Simulation summary

Task: estimate the HSE06 result for Cu₃TaS₃Te (R3m, No. 160) (+2.25% shear strain between [0001] and [1-100]).
Answer: mean distance to the nearest neighbour 2.358 Å, shortest distance from Cu to its first shell of neighbours 2.343 Å and longest distance from Cu to its first shell of neighbours 2.880 Å

Task: estimate the mBEEF result for TiPt₂Al (Fm3̄m, No. 225) (on the lattice of TiCu2Al).
Answer: computed band gap 0.00 eV

Q: What does vdW-DF2 give for NaPt2Se3 (R-3m)?
A: The computed band gap is 0.51 eV.

Task: estimate the HISS result for BaInAlGe2 (P3m1).
Answer: lowest optical phonon at the zone centre (negative if imaginary) 53.23 cm⁻¹

Q: What does CHGNet 0.3.0 (machine-learned potential) give for LaCuSnS₃ (P2₁/m, No. 11) (+1% biaxial strain in the (001) plane)?
A: The volume is 25.0 Å³ per atom.

Q: What does PBEsol give for TaPd (P4/nmm, No. 129) (+1.6% uniaxial strain along [100], other dimensions held) (remark: without LO-TO splitting)?
A: The top optical phonon is 190 cm⁻¹.

Q: What does PBEsol give for Au₂InSn₃ (P4̄m2, No. 115)?
A: The bulk modulus is 77 GPa.

Q: What does PBEsol give for ordered BaS₀.₂₅Se₀.₇₅ (Cmmm, No. 65) (-1.2% biaxial strain in the (100) plane)?
A: The volume is 33.7 Å³ per atom.

Q: What does HSE06 give for Sr₂TiNbO₆ (I4/m, No. 87) (+3% uniaxial strain along [110])?
A: The computed band gap is 0.00 eV.

Task: estimate the HSE06+D3 result for HfS₃ (hafnium trisulphide) (P2₁/m, No. 11) (+4.5% uniaxial strain along [010], other dimensions held) (remark: without LO-TO splitting).
Answer: top optical phonon 556 cm⁻¹
In experiments on unstrained HfS3 (P21/m), the highest zone-centre phonon is 527 cm⁻¹ (298 K, Ag mode, Raman).

Q: What does r2SCAN+rVV10 give for MnAg₂AuS₄ (I4̄2m, No. 121)?
A: The net moment is 0.27 μB per atom.

Task: estimate the WC result for GeSe₂ (germanium(IV) selenide) (P3₁21, No. 152).
Answer: computed band gap 0.85 eV
Experiment gives GeSe2 (amorphous, glass) an optical gap of 2.24 eV (approximate).

Task: estimate the r2SCAN+SOC result for CuZn₃Te₄ (P4̄3m, No. 215) (-2% biaxial strain in the (110) plane).
Answer: computed band gap 0.00 eV

Q: What does r²SCAN give for YRuGa (P6̄m2, No. 187)?
A: The density of states within about 0.2 eV of the Fermi level is 0.616 states/eV per atom, the mean Fermi velocity is 5.084 10⁵ m/s, the Drude plasma energy (mean over directions) is 5.177 eV, the Drude plasma energy (in the basal plane) is 5.818 eV, the Drude plasma energy (along c) is 3.563 eV and the resistivity times mean free path, ρλ (mean over directions) is 11.09 10⁻¹⁶ Ω m².

Q: What does r²SCAN give for Hg₃S₂Se (Immm, No. 71)?
A: The density of states within about 0.2 eV of the Fermi level is 0.428 states/eV per atom, the shear modulus (Hill average) is 17.30 GPa, the Young's modulus (Hill average) is 48.08 GPa, the Poisson's ratio (Hill average) is 0.390, the longitudinal speed of sound in a polycrystal is 3.187 km/s and the transverse speed of sound in a polycrystal is 1.356 km/s.

Task: estimate the LDA result for HfPtS₄ (P3̄m1, No. 164) (+2% biaxial strain in the (0001) plane, other dimensions held).
Answer: lowest optical phonon at the zone centre (negative if imaginary) 28.77 cm⁻¹